DFT results

Task: estimate the GAM result for Ba4GeBr4(001) (C2/m, #12) (10.0 Å slab).
Answer: CBM depth below vacuum 2.5 eV